Calculations on Co_Al in alpha-AlF3 with DD-RSH-CAM (remark: this method missed its lab check on levels) yield a zero phonon line (hole capture at charge -1) of 8.42 eV, a relaxation energy (hole capture at charge -1) of 1.67 eV, a mean phonon energy (hole capture at charge -1) of 85 meV, a lower bound on the Huang Rhys factor (hole capture at charge -1) of 19.6, a classical barrier to nonradiative capture (hole capture at charge -1) of 6.79 eV and an emission peak if radiative (hole capture at charge -1) of 6.74 eV.
With r2SCAN with HSE06 band edges + a polaron self-interaction correction, we obtain for Gd on Si's site in α-quartz SiO2 (space group P3221) (remark: a charge may not be stable; this method missed its lab check on levels) a zero phonon line (electron capture at charge 0) of 5.20 eV, a relaxation energy (electron capture at charge 0) of 1.33 eV, a mean phonon energy (electron capture at charge 0) of 82 meV, a lower bound on the Huang Rhys factor (electron capture at charge 0) of 16.1, a classical barrier to nonradiative capture (electron capture at charge 0) of 2.81 eV and an emission width at 300 K (electron capture at charge 0) of 0.81 eV.
Calculations on Cr_i in argutite (GeO2) with HSE06 hybrid DFT (remark: a lower state may be missing; this method missed its lab check on levels) yield a zero phonon line (hole capture at charge +2) of 3.09 eV, a relaxation energy (hole capture at charge +2) of 2.00 eV, a mean phonon energy (hole capture at charge +2) of 57 meV, a lower bound on the Huang Rhys factor (hole capture at charge +2) of 35.1, a classical barrier to nonradiative capture (hole capture at charge +2) of 0.15 eV and an emission peak if radiative (hole capture at charge +2) of 1.09 eV.
With r2SCAN with HSE06 band edges, we obtain for Ta_i in rutile SnO2 (space group P4_2/mnm) (remark: a lower state may be missing; an unsure finite-size correction) a zero phonon line (hole capture at charge +3) of 1.94 eV, a relaxation energy (hole capture at charge +3) of 0.79 eV, a mean phonon energy (hole capture at charge +3) of 58 meV, a lower bound on the Huang Rhys factor (hole capture at charge +3) of 13.6, a classical barrier to nonradiative capture (hole capture at charge +3) of 0.42 eV and an emission width at 300 K (hole capture at charge +3) of 0.56 eV.
With r2SCAN with HSE06 band edges, we obtain for Mo_i in anatase (TiO2) (remark: a lower state may be missing; an unsure finite-size correction) a zero phonon line (hole capture at charge +5) of 1.95 eV, a relaxation energy (hole capture at charge +5) of 0.87 eV, a mean phonon energy (hole capture at charge +5) of 76 meV, a lower bound on the Huang Rhys factor (hole capture at charge +5) of 11.4, a classical barrier to nonradiative capture (hole capture at charge +5) of 0.33 eV and an emission width at 300 K (hole capture at charge +5) of 0.64 eV.
Calculations on interstitial Mg in B-Nb2O5 (space group C2/c) with r2SCAN with HSE06 band edges (remark: a lower state may be missing) yield a zero phonon line (hole capture at charge +1) of 3.74 eV, a relaxation energy (hole capture at charge +1) of 0.62 eV, a mean phonon energy (hole capture at charge +1) of 83 meV, a lower bound on the Huang Rhys factor (hole capture at charge +1) of 7.5, a classical barrier to nonradiative capture (hole capture at charge +1) of 3.92 eV and an emission width at 300 K (hole capture at charge +1) of 0.56 eV.
With DD-RSH-CAM, we obtain for Cu_i in MgO (space group Fm-3m) (remark: a lower state may be missing; this method missed its lab check on levels) a zero phonon line (electron capture at charge +2) of 5.47 eV, a relaxation energy (electron capture at charge +2) of 1.60 eV, a mean phonon energy (electron capture at charge +2) of 77 meV, a lower bound on the Huang Rhys factor (electron capture at charge +2) of 20.8, a classical barrier to nonradiative capture (electron capture at charge +2) of 2.34 eV and an emission peak if radiative (electron capture at charge +2) of 3.87 eV.
With r2SCAN with HSE06 band edges, we obtain for S_O in ZnInGaO4 (space group R3m) (3a site, nearest neighbours 1 Ga + 3 Zn, d_avg = 1.98 Å) a zero phonon line (electron capture at charge +1) of 2.08 eV, a relaxation energy (electron capture at charge +1) of 0.47 eV, a mean phonon energy (electron capture at charge +1) of 56 meV, a lower bound on the Huang Rhys factor (electron capture at charge +1) of 8.5, a classical barrier to nonradiative capture (electron capture at charge +1) of 1.37 eV and an emission width at 300 K (electron capture at charge +1) of 0.43 eV.
With DD-RSH-CAM, we obtain for Mo_Ga in ordered Ga0.125Al0.875N (space group Cm) (ordered phase of the alloy) a zero phonon line (electron capture at charge +2) of 4.06 eV, a relaxation energy (electron capture at charge +2) of 0.80 eV, a mean phonon energy (electron capture at charge +2) of 98 meV, a lower bound on the Huang Rhys factor (electron capture at charge +2) of 8.2, a classical barrier to nonradiative capture (electron capture at charge +2) of 3.30 eV and an emission peak if radiative (electron capture at charge +2) of 3.25 eV.
Calculations on Ru_i in CuAu-I Ga0.5Al0.5As (ordered phase of the alloy) with r2SCAN with HSE06 band edges (remark: a lower state may be missing) yield a zero phonon line (electron capture at charge +1) of 1.07 eV, a relaxation energy (electron capture at charge +1) of 0.19 eV, a mean phonon energy (electron capture at charge +1) of 26 meV, a lower bound on the Huang Rhys factor (electron capture at charge +1) of 7.2, a classical barrier to nonradiative capture (electron capture at charge +1) of 1.04 eV and an emission width at 300 K (electron capture at charge +1) of 0.24 eV.
With DD-RSH-CAM, we obtain for Sn_Se in α-GeSe (space group Pnma) (remark: a charge may not be stable) a zero phonon line (hole capture at charge -1) of 0.81 eV, a relaxation energy (hole capture at charge -1) of 0.18 eV, a mean phonon energy (hole capture at charge -1) of 15 meV, a lower bound on the Huang Rhys factor (hole capture at charge -1) of 12.4, a classical barrier to nonradiative capture (hole capture at charge -1) of 0.53 eV and an emission peak if radiative (hole capture at charge -1) of 0.62 eV.
Calculations on W_i in zinc-blende AlP with HSE06 hybrid DFT (remark: a lower state may be missing; this method missed its lab check on levels) yield a zero phonon line (hole capture at charge 0) of 1.35 eV, a relaxation energy (hole capture at charge 0) of 0.19 eV, a mean phonon energy (hole capture at charge 0) of 45 meV, a lower bound on the Huang Rhys factor (hole capture at charge 0) of 4.2, a classical barrier to nonradiative capture (hole capture at charge 0) of 1.79 eV and an emission peak if radiative (hole capture at charge 0) of 1.16 eV.